1. TiRh₄Zn₃ in I4/mmm: r2SCAN unscreened Drude plasma energy 4.42 eV, minimum unscreened plasma energy over polarizations 4.08 eV, position of the lowest plasmon resonance 18.37 eV, solar-weighted absorptance of an optically thick sample 42 %, visible light transmittance of a 10 nm film 19 %, hyperbolic bandwidth 0.00 eV
2. VNi₆Cu₂ in P6̄2m: r2SCAN unscreened Drude plasma energy 3.99 eV, minimum unscreened plasma energy over polarizations 2.19 eV, position of the lowest plasmon resonance 11.01 eV, LSPR quality factor −ε′/ε″ (λ = 633 nm) 0.24, solar-weighted absorptance of an optically thick sample 32 %, visible light transmittance of a 10 nm film 15 %